DFT results

ordered ZnSiAs₀.₅P₁.₅ [C2, no. 5] by DFT (r2SCAN) → a-axis lattice thermal conductivity at 300 K (r2SCAN, phonon BTE) 23.59 W m-1 K-1, κ_ph(300 K) parallel to b from the Peierls–Boltzmann equation at the r²SCAN level 20.80 W m-1 K-1, lattice thermal conductivity κ_L in the c direction at 300 K from the phonon BTE with the r2SCAN functional 24.66 W m-1 K-1, mean free path above which phonons carry half of the heat at 300 K (Boltzmann transport, r²SCAN) 435.9 nm, isotropic average of the lattice thermal conductivity tensor at 300 K without isotopic disorder (phonon Boltzmann equation, r2SCAN meta-GGA) 23.92 W m-1 K-1, proportion of heat-carrying phonon scattering due to four-phonon interactions in an r2SCAN BTE calculation at 300 K 5.5 %
C2 Cs2 Pt1 [P3̄m1, no. 164] by DFT (r2SCAN) → a-axis lattice thermal conductivity at 300 K (r2SCAN, phonon BTE) 1.12 W m-1 K-1, κ_ph(300 K) parallel to b from the Peierls–Boltzmann equation at the r²SCAN level 1.12 W m-1 K-1, lattice thermal conductivity κ_L in the c direction at 300 K from the phonon BTE with the r2SCAN functional 15.45 W m-1 K-1, mean free path above which phonons carry half of the heat at 300 K (Boltzmann transport, r²SCAN) 18.3 nm, isotropic average of the lattice thermal conductivity tensor at 300 K without isotopic disorder (phonon Boltzmann equation, r2SCAN meta-GGA) 5.93 W m-1 K-1, proportion of heat-carrying phonon scattering due to four-phonon interactions in an r2SCAN BTE calculation at 300 K 19.9 %
CdAl4As4Se [R3m] by r²SCAN+rVV10 → a-axis lattice thermal conductivity at 300 K (r2SCAN, phonon BTE) 20.89 W m-1 K-1, κ_ph(300 K) parallel to b from the Peierls–Boltzmann equation at the r²SCAN level 20.89 W m-1 K-1, lattice thermal conductivity κ_L in the c direction at 300 K from the phonon BTE with the r2SCAN functional 5.32 W m-1 K-1, mean free path above which phonons carry half of the heat at 300 K (Boltzmann transport, r²SCAN) 74.1 nm, isotropic average of the lattice thermal conductivity tensor at 300 K without isotopic disorder (phonon Boltzmann equation, r2SCAN meta-GGA) 15.83 W m-1 K-1, proportion of heat-carrying phonon scattering due to four-phonon interactions in an r2SCAN BTE calculation at 300 K 16.0 %
defect chalcopyrite cadmium gallium telluride [I4̄, no. 82] by DFT (r2SCAN) → a-axis lattice thermal conductivity at 300 K (r2SCAN, phonon BTE) 3.39 W m-1 K-1, κ_ph(300 K) parallel to b from the Peierls–Boltzmann equation at the r²SCAN level 3.39 W m-1 K-1, lattice thermal conductivity κ_L in the c direction at 300 K from the phonon BTE with the r2SCAN functional 4.03 W m-1 K-1, mean free path above which phonons carry half of the heat at 300 K (Boltzmann transport, r²SCAN) 92.1 nm, isotropic average of the lattice thermal conductivity tensor at 300 K without isotopic disorder (phonon Boltzmann equation, r2SCAN meta-GGA) 3.66 W m-1 K-1, proportion of heat-carrying phonon scattering due to four-phonon interactions in an r2SCAN BTE calculation at 300 K 9.6 %
C4 Hf6 Pt1 [Cmcm, no. 63] by r²SCAN+rVV10 (remark: without scattering by electrons; metallic, and in good metals electrons carry most of the heat; the lattice part leaves out scattering by electrons, so may be too high) → a-axis lattice thermal conductivity at 300 K (r2SCAN, phonon BTE) 22.13 W m-1 K-1, κ_ph(300 K) parallel to b from the Peierls–Boltzmann equation at the r²SCAN level 13.48 W m-1 K-1, lattice thermal conductivity κ_L in the c direction at 300 K from the phonon BTE with the r2SCAN functional 9.02 W m-1 K-1, isotropic average of the lattice thermal conductivity tensor at 300 K without isotopic disorder (phonon Boltzmann equation, r2SCAN meta-GGA) 15.73 W m-1 K-1, lattice contribution to the thermal conductivity at 300 K, maximized over direction (Boltzmann equation, r2SCAN functional) 22.13 W m-1 K-1
O14 Sr1 Ta8 [Pbam, no. 55] by DFT (r2SCAN) → a-axis lattice thermal conductivity at 300 K (r2SCAN, phonon BTE) 4.15 W m-1 K-1, κ_ph(300 K) parallel to b from the Peierls–Boltzmann equation at the r²SCAN level 5.17 W m-1 K-1, lattice thermal conductivity κ_L in the c direction at 300 K from the phonon BTE with the r2SCAN functional 7.30 W m-1 K-1, mean free path above which phonons carry half of the heat at 300 K (Boltzmann transport, r²SCAN) 63.2 nm, isotropic average of the lattice thermal conductivity tensor at 300 K without isotopic disorder (phonon Boltzmann equation, r2SCAN meta-GGA) 5.59 W m-1 K-1, proportion of heat-carrying phonon scattering due to four-phonon interactions in an r2SCAN BTE calculation at 300 K 10.4 %
MgZnS2 [P-4m2] by r²SCAN+rVV10 → a-axis lattice thermal conductivity at 300 K (r2SCAN, phonon BTE) 19.18 W m-1 K-1, κ_ph(300 K) parallel to b from the Peierls–Boltzmann equation at the r²SCAN level 19.18 W m-1 K-1, lattice thermal conductivity κ_L in the c direction at 300 K from the phonon BTE with the r2SCAN functional 15.45 W m-1 K-1, mean free path above which phonons carry half of the heat at 300 K (Boltzmann transport, r²SCAN) 104.5 nm, isotropic average of the lattice thermal conductivity tensor at 300 K without isotopic disorder (phonon Boltzmann equation, r2SCAN meta-GGA) 18.85 W m-1 K-1, proportion of heat-carrying phonon scattering due to four-phonon interactions in an r2SCAN BTE calculation at 300 K 10.1 %
Ag1 Al2 Cu1 Se4 [I4̄2m, no. 121] by DFT (r2SCAN) → a-axis lattice thermal conductivity at 300 K (r2SCAN, phonon BTE) 2.67 W m-1 K-1, κ_ph(300 K) parallel to b from the Peierls–Boltzmann equation at the r²SCAN level 2.67 W m-1 K-1, lattice thermal conductivity κ_L in the c direction at 300 K from the phonon BTE with the r2SCAN functional 1.64 W m-1 K-1, mean free path above which phonons carry half of the heat at 300 K (Boltzmann transport, r²SCAN) 27.4 nm, isotropic average of the lattice thermal conductivity tensor at 300 K without isotopic disorder (phonon Boltzmann equation, r2SCAN meta-GGA) 2.34 W m-1 K-1, proportion of heat-carrying phonon scattering due to four-phonon interactions in an r2SCAN BTE calculation at 300 K 21.0 %